ordered Mg₀.₅Zn₀.₅InF₃ in Fm-3m, No. 225
functional: DFT (LDA)
enthalpy of formation: -2.5 eV per atom

In2AlGaB2N6 in P1
functional: PET-OMat-S (machine-learned potential)
enthalpy of formation: -0.5 eV per atom

WMoSi4 in P4/nmm
functional: DFT-HSE06
enthalpy of formation: -0.5 eV per atom

Ti₃O in R-3c, No. 167
functional: DFT-r2SCAN
enthalpy of formation: -1.5 eV per atom

KCo₂P₂ in I4/mmm, No. 139
functional: DFT-HSE06
enthalpy of formation: -0.4 eV per atom

BeZn₂CdS₄ in P-42m, No. 111
functional: PET-OMAD-S+D3(BJ) (machine-learned potential)
enthalpy of formation: -0.9 eV per atom

Al₂ScZn in F-43m, No. 216
functional: vdW-DF3-opt2
enthalpy of formation: -0.2 eV per atom

ZrTi₂B₂ in I4/mmm, No. 139
functional: rev-vdW-DF2
remark: doubtful: it includes the strain energy of another functional's geometry
enthalpy of formation: -0.5 eV per atom